Computed values

We ran transition-state theory on ωB97M-V//PBE0-D3(BJ) on the gas-phase reaction B(vinyl)3 → BH(vinyl)2 + C2H2 (remark: not checked against measurements) and found that its decadic logarithm of k∞ in s⁻¹ at a temperature of 200 °C is -8.8, its decadic logarithm of k∞ in s⁻¹ at a temperature of 300 °C is -4.7 and its decadic logarithm of k∞ in s⁻¹ at a temperature of 400 °C is -1.8.
We ran transition-state theory on CCSD(T)//ωB97M-V on the gas-phase reaction Zr(MeCp)Et3 → Zr(MeCp)HEt2 + C2H4 (remark: not checked against measurements; the saddle lies below the separated products) and found that its decadic logarithm of k∞ in s⁻¹ at a temperature of 200 °C is 1.3, its decadic logarithm of k∞ in s⁻¹ at a temperature of 300 °C is 3.3 and its decadic logarithm of k∞ in s⁻¹ at a temperature of 400 °C is 4.7.
When the gas-phase reaction Sn(NMe2)4 → SnH(NMe2)3 + MeN=CH2 is calculated with transition-state theory on CCSD(T)//PBE0-D3(BJ) (remark: not checked against measurements), the decadic logarithm of k∞ in s⁻¹ at a temperature of 200 °C is -12.1, the decadic logarithm of k∞ in s⁻¹ at a temperature of 300 °C is -7.5 and the decadic logarithm of k∞ in s⁻¹ at a temperature of 400 °C is -4.3.
We ran transition-state theory on CCSD(T)//PBE0-D3(BJ) on the gas-phase reaction Be(OtBu)2 → Be(OH)(OtBu) + Me2C=CH2 (remark: not checked against measurements) and found that its decadic logarithm of k∞ in s⁻¹ at a temperature of 200 °C is -15.5, its decadic logarithm of k∞ in s⁻¹ at a temperature of 300 °C is -10.4 and its decadic logarithm of k∞ in s⁻¹ at a temperature of 400 °C is -6.7.